a single Cu adatom on Cu(111) with a quarter monolayer of Cl was studied in r2SCAN+rVV10 (remark: not checked against measurements; the added element's arrangement is assumed), where its hopping diffusion barrier in the easiest direction equals 0.254 eV.
Within GGA-PBEsol, a single Ru adatom on the Mo(110) surface whose outermost layer is one-quarter Mg (remark: not checked against measurements; the added element's arrangement is assumed) is found to have a hopping diffusion barrier in the easiest direction of 1.767 eV and a barrier for exchange with a surface atom of 1.698 eV.
Within GGA-PBEsol, a single Pd adatom on a monolayer of Pd adopting the in-plane lattice of W(110) (remark: not checked against measurements; the added element's arrangement is assumed) is found to have a hopping diffusion barrier in the easiest direction of 0.345 eV.
Within GGA-PBEsol, the Cu adatom on pseudomorphic 2 ML Pt/Ir(111) (remark: not checked against measurements; the added element's arrangement is assumed) is found to have a hopping diffusion barrier in the easiest direction of 0.161 eV.
a single Mo adatom on the Ru(0001) surface whose outermost layer is one-quarter Au was studied in RPBE (remark: not checked against measurements; the added element's arrangement is assumed), where its hopping diffusion barrier in the easiest direction equals 1.781 eV and its barrier for exchange with a surface atom equals 1.759 eV.
Within RPBE, a lone Co adatom on an Ru-doped Co(0001) surface (1/4 of top-layer sites substituted) (remark: not checked against measurements; the added element's arrangement is assumed) is found to have a hopping diffusion barrier in the easiest direction of 0.383 eV.
one adsorbed Cr atom on the bare (100) surface of TiN was studied in rev-vdW-DF2 (remark: the same calculation in r2SCAN+rVV10 missed its lab check on barriers; the program warned about an electronic state), where its hopping diffusion barrier in the easiest direction equals 0.480 eV.
a single Ta adatom on bare Si(100), with buckled dimers (p(2×2)) was studied in r2SCAN+rVV10 (remark: this method missed its lab check on barriers), where its hopping diffusion barrier in the easiest direction equals 2.136 eV.
a single Ru adatom on the Ta(110) surface whose outermost layer is one-quarter Ag was studied in RPBE (remark: not checked against measurements; the added element's arrangement is assumed), where its hopping diffusion barrier in the easiest direction equals 1.516 eV and its barrier for exchange with a surface atom equals 1.368 eV.